LC-ωPBE-D3(BJ)/SMD//B3LYP-D4 with no outer waters and a literature proton hydration energy run on formation of [TiCl(OH)₃(H₂O)₂] and H₂O from [Ti(OH)₄(H₂O)₂], Cl⁻ and H⁺ in aqueous solution (remark: not checked against measurements, and ωB97M-V/SMD's mean absolute error on binding constants is 8.1 log units) finished: log K_eq at 25 °C = 11.8
RPBE//rev-vdW-DF2 run on cyclo-CH(O)CH₂CH₂CHCHCH adsorbed on Ru(0001) (remark: the same calculation in rev-vdW-DF2 missed its lab check) finished: ΔE_form with H₂O, CH₄ and H₂ gases as the energy reference = 7.05 eV
rev-vdW-DF2//r2SCAN+rVV10 run on non-crystalline HfO₂ with 6.7 surface OH groups per square nanometer, reaction O-H* + PH2(tBu) → O-PH(tBu)* + H2 (PH2(tBu) = (tert-butyl)phosphine), supercell area of 1.19 nm² (remark: not checked against measurements; one patch of a glass that a learned potential made; other bonds change too) finished: reaction energy from the separated reactants to the separated products = 0.38 eV
RPBE on r2SCAN geometries run on NbC in Fm-3m, Cu migration by the vacancy mechanism, on C's site, paired with a vacancy of C (remark: not checked against measurements; the ideal crystal is unstable in this method; activation energies built on it missed their lab check) finished: activation energy for migration in three dimensions = 2.48 eV, highest transition-state energy among the impurity hops, referenced to the ground-state impurity–vacancy complex = 2.23 eV